First-principles data

RbAg3Se2 [P-3m1], neutral Ag interstitial, 36-atom cell by HSE06 hybrid DFT → computed largest eigenvalue gap in the neighborhood of the Fermi level 1.829 eV, computed HOMO-LUMO energy gap ΔEHL 0.000 eV
Ti₃SiO₈ [Cm], neutral Ti self-interstitial, supercell of 36 atoms by vdW-DF-cx → cell spin magnetic moment 2 μB, max. atomic spin moment ms 0.835 μB
Cu₂HfS₃ [C2/m], (110) surface plane, 10.8 Å thick film by DFT (PBEsol) → ionisation energy 5.47 eV
MoCoP [Pnma], (100) surface, 8.6 Å film by r2SCAN meta-GGA → avg. NN distance rNN 2.246 Å, z_max − z_min of the slab's atomic positions 8.375 Å, shortest interatomic distance 2.129 Å
ordered Ga₀.₅Al₀.₅P₀.₂₅As₀.₇₅ [Pmm2] by GAM → E_f -0.09 eV atom⁻¹
Ag₂HgSiS₂Se₂ [Fmm2], S-site Te, 1 out of 8 by SCAN → computed largest eigenvalue gap in the neighborhood of the Fermi level 0.248 eV, computed HOMO-LUMO energy gap ΔEHL 0.248 eV
ZrTi3C2 [P-3m1], neutral Zr vacancy, 36-atom cell by rev-vdW-DF2 → N(E) within ~0.4 eV of EF 0.915 states/eV per atom
Y₂SiMoO₈ [C2], neutral missing Y atom (site 2 of 2), supercell of 24 atoms by DFT (PBEsol) (remark: doubtful: it relaxed to a cell whose proportions differ from the given one's by over 8%) → cell spin magnetic moment 3 μB, max. atomic spin moment ms 0.456 μB